DFT results

B-tantalum(V) oxide, F$_{\mathrm{i}}$ / r2SCAN (remark: the guest may have taken a host atom's site) / shortest F–Ta separation, defect charge +3 1.97 Å / shortest F–Ta separation, defect charge +2 1.97 Å / shortest F–Ta separation, defect charge +1 1.98 Å
the reaction AlH(CH3)2F* + TiF3* → Ti(CH3)F3* + AlH(CH3)F* on Al-terminated γ-TiAl(110) / RPBE//rev-vdW-DF2 (remark: this method puts whole depositions too far uphill; may include the slab's own magnetism) / surface reaction energy ΔE, each adsorbate in its own cell -0.29 eV